| compound | space group | theory | remark | result |
|---|---|---|---|---|
| La4Cu2O | C2/m | r2SCAN+rVV10 | the magnetic order is undecided | max. atomic moment 0.05 μB; magnetization 0.03 T; magnitude of the spin polarization at the Fermi level 17 % |
| tetragonal Mn₂Rh | I4/mmm | r2SCAN | - | max. atomic moment 3.80 μB; magnetization 0.00 T; magnitude of the spin polarization at the Fermi level 0.00 %; energy gain of the FM state over the most stable alternative spin configuration -275 meV per magnetic atom |
| Mn3Co4Si | R-3m | r2SCAN | - | max. atomic moment 3.12 μB; magnetization 1.70 T; magnitude of the spin polarization at the Fermi level 100 %; energy gain of the FM state over the most stable alternative spin configuration 23 meV per magnetic atom |
| trigonal Hf₃MnIr₂ | P3̄m1 | r2SCAN | - | max. atomic moment 0.86 μB; magnetization 0.00 T; magnitude of the spin polarization at the Fermi level 0.00 %; energy gain of the FM state over the most stable alternative spin configuration -9 meV per magnetic atom |
| orthorhombic Cs₂LiMnO₄ | Cmc2₁ | r2SCAN+U | the magnetic order is undecided | max. atomic moment 1.54 μB; magnetization 0.00 T; energy gain of the FM state over the most stable alternative spin configuration 0.0 meV per magnetic atom |
| orthorhombic Nd₂Mg | Cmcm | r2SCAN | 4f moments left out; the magnetic order is undecided | max. atomic moment 0.05 μB; magnetization 0.02 T; magnitude of the spin polarization at the Fermi level 0.00 % |
| CrGeSe3 | R-3 | r2SCAN+rVV10 | the magnetic order is undecided | max. atomic moment 2.96 μB; magnetization 0.31 T; energy gain of the FM state over the most stable alternative spin configuration 3 meV per magnetic atom |
| orthorhombic GdCoRu | Imma | r2SCAN | - | max. atomic moment 7.29 μB; magnetization 1.17 T; magnitude of the spin polarization at the Fermi level 45 %; energy gain of the FM state over the most stable alternative spin configuration -77 meV per magnetic atom |